{"formula": "atomic I adsorbed on Si-terminated CoSi2(111) precovered with 2.7 Me-amd per nm²", "case": "1.49 nm² cell, Me-amd: N,N'-dimethylacetamidinate", "xc": "rev-vdW-DF2", "remark": "this method missed its lab check on clean surfaces; the layer rearranges into a lower form than its reference; the layer has a lower arrangement that the search missed", "adsorption energy E_ads (negative = bound) [eV]": -2.81}
{"formula": "Al/Cu(111) (single adatom, 1.5% biaxial compression)", "xc": "RPBE", "remark": "not checked against measurements", "lowest hopping diffusion barrier [eV]": 0.043}
{"formula": "tantalum(III) nitride", "sg": "#189", "case": "Na interstitial defect", "xc": "DFT-r2SCAN", "q_Bader(Na) [e]": 0.72, "atomic magnetic moment of sodium [Bohr magnetons]": 0, "relaxation volume ΔV_rel [Å^3]": 12.5, "nearest Na–N separation [Å]": 2.24, "nearest Na–Ta separation [Å]": 2.27}
{"formula": "wurtzite GaN", "sg": "P63mc", "case": "Mn on Ga's site next to interstitial F, charge 0, spin 3/2, about Cs symmetry, nucleus: Ga with 4 N at 1.94 to 1.98 Å, 3.22 Å from the atom with the most spin", "xc": "DFT-HSE06", "remark": "the isotropic part lacks core polarization", "⁶⁹Ga isotropic hyperfine coupling [MHz]": 23.8, "anisotropic part (A∥ − a_iso)/2 of the ⁶⁹Ga hyperfine interaction [MHz]": 1.84}
{"formula": "single Nb atom adsorbed on monolayer 1T-PtSe2", "case": "including reactions with the surface", "xc": "HSE06+D3(BJ)//r2SCAN+rVV10", "remark": "the same calculation in r2SCAN+rVV10 missed its lab check; an atom lies within the surface; includes a reaction with the surface", "E_b = E_slab + E_atom − E_slab+atom [eV]": 6.19}
{"formula": "an extra B atom in amorphous TiN", "case": "in one cell, at the highest saddle of the easiest endless path, with nearby atoms N 1.37, Ti 2.05, Ti 2.07, Ti 2.14 Å away, without zero-point energy", "xc": "PBEsol on rescaled r2SCAN geometries", "remark": "not checked against measurements; for H in metallic glasses such barriers are mostly above the measured ones; a learned potential made the glass", "activation energy of permeation per B atom, w.r.t. α-rhombohedral B [eV]": 2.46, "diffusion activation energy E_D [eV]": 3.00}
{"formula": "monoclinic gallium sesquioxide", "case": "complex formed by Ga-site Ca and O-site Cl, ground-state configuration in each charge state", "xc": "DFT-HSE06", "remark": "the supercell may bias an open shell's anisotropy; its two charges lie on unlike sites or axes; not checked against measurements", "ε(+2/+1) − E_VBM at ΔV/V = -1.5% (hydrostatic) [eV]": 0.380, "ε(+2/+1) − E_VBM at ΔV/V = +1.5% (hydrostatic) [eV]": 0.270, "Fermi level above E_V at which the stable charge state changes between +2 and +1, with -2% biaxial strain in the (001) plane [eV]": 0.293, "Fermi level above E_V at which the stable charge state changes between +2 and +1, with +2% biaxial strain in the (001) plane [eV]": 0.334, "(+2/+1) charge transition level above the VBM at -1% strain under uniaxial stress along [100] [eV]": 0.316, "(+2/+1) charge transition level above the VBM at +1% strain under uniaxial stress along [100] [eV]": 0.326}
{"formula": "the gas-phase reaction Mg(OMe)2 + H2O → Mg(OH)(OMe) + MeOH", "xc": "PBE0-D3(BJ)", "remark": "not checked against measurements", "entropy of reaction at 298 K and 1 bar [J/(mol K)]": 32}
{"formula": "acid hydrolysis of the Si–O bond in SiF3-OAl(OH)2(H2O) (aluminum silicate cluster model) with H3O⁺ in aqueous solution", "case": "plus 3 explicit H2O, etchant conc. 1 M, proceeding associatively", "xc": "LC-ωPBE-D3(BJ)/SMD//B3LYP-D4", "remark": "this method missed its lab check; the change with temperature is unreliable; the metal has fewer neighbors than in many solids, so may react far more easily than its film; the metal may hold too few waters; forms with a further bridge, which can be much lower, were left out", "log10 of the pseudo-first-order Eyring rate constant per bond in s⁻¹ at 80 °C and 1 mol/L etchant": 6.3, "log10 of the pseudo-first-order Eyring rate constant per bond in s⁻¹ at 160 °C and 1 mol/L etchant": 6.9}
{"formula": "clean monoclinic HfO2(001) surface", "case": "C atom (bonded to 2 H and C, and to O of the surface) of intact adsorbed C2H4, at a coverage of 0.95/nm²", "xc": "HSE06 ΔSCF on r2SCAN+rVV10 geometries", "remark": "not checked against measurements; the surface is metastable, as it has a lower form; a bond of the surface opens", "chemical shift ΔE_b of the carbon 1s binding energy relative to carbon bonded to 2 hydrogen atoms and to carbon in C2H4 vapour [eV]": 0.66}
{"formula": "amorphous ZrO2 between TiN(001) electrodes with 5.2 more O per nm²", "case": "Ti atom (bonded to 5 N at 2.00 to 2.16 Å and 1 F at 2.10 Å; bonded to the added F; in the electrode's outer plane) at F on O's site (1.9 Å into the amorphous ZrO2 from the electrode's outer plane) in a stack", "xc": "PBEsol ΔSCF on r2SCAN geometries", "remark": "atoms' shifts narrowly missed their lab check; one small model of the interface", "Ti 2p binding energy shift with respect to the same atom without the defect [eV]": -0.35, "initial-state Ti 2p binding energy shift relative to the same atom in the defect-free structure [eV]": -0.19, "final-state (screening) contribution to the Ti 2p binding energy shift relative to the same atom in the defect-free structure [eV]": -0.16}
{"formula": "sublimation Ag4(C6H14PSSe)4(s) → Ag4(C6H14PSSe)4(g) (C6H14PSSe has SMILES CC(C)P(=S)([Se-])C(C)C)", "case": "molecular crystal, P21/c, Z = 4 (primitive cell), ordered model of the disordered structure", "xc": "r2SCAN+rVV10//rev-vdW-DF2", "remark": "the same calculation in rev-vdW-DF2 missed its lab check on differences between like compounds", "electronic sublimation energy (no vibrational corrections) [kJ mol⁻¹]": 255.7, "subl. enthalpy (298 K, ΔE_static − 2RT approximation) [kJ mol⁻¹]": 250.8}
{"formula": "indium monophosphide", "sg": "#216", "case": "ordered alloy with As substituting for 1 of 8 P atoms, neutral In8P7As supercell, space group F-43m, (111)[11-2] shear, all other stress components relaxed", "xc": "DFT-PBEsol", "remark": "not checked against measurements; earlier instabilities weren't tested", "theoretical strength in shear τ_th (first local maximum of the Cauchy stress) [GPa]": 3.83, "engineering shear strain γ at the ideal shear strength [%]": 31.5, "change in ideal shear strength relative to the pure host [%]": -3.8}
{"formula": "HfN/ZnO/HfN stack in short circuit ((0001)-oriented wurtzite film, N-terminated (111) electrodes)", "case": "monodomain ferroelectric 8 cation layers thick, rocksalt-structured HfN strained to be commensurate with it, sharp interfaces", "xc": "r2SCAN+rVV10", "remark": "not checked against measurements; an electrode reconstructed; sensitive to the k-mesh; carriers spilled into the film in r2SCAN+rVV10, so barriers and fields reflect a pinned band edge, not the interface", "electric displacement at the centre of the film [μC cm⁻²]": 89.8}
{"formula": "amorphous multicomponent oxide with In, Ga and Zn cations in a mole ratio of 1:2:1", "case": "Ga atom (bonded to 5 O at 1.89 to 1.97 Å), quenched sample no. 7, free of defects", "xc": "LAK on r2SCAN geometries", "remark": "such values missed their lab check; a learned potential made the glass", "⁷¹Ga quadrupole coupling C_Q (eQV_zz/h) [MHz]": -9.8}
{"formula": "regular Si atom (as a self-trapping site) near the interface of SiO2 on Si3N4", "case": "d = 5.4 Å from interface 1 into a-Si3N4, local coordination 4 × N", "xc": "DFT-HSE06", "remark": "one site in one model; the carrier is trapped on other atoms nearby", "total spin magnetisation in charge state -1 [Bohr magnetons]": 1, "peak single-atom spin from Hirshfeld population analysis, on Si, in the -1 charge state [Bohr magnetons]": 0.51}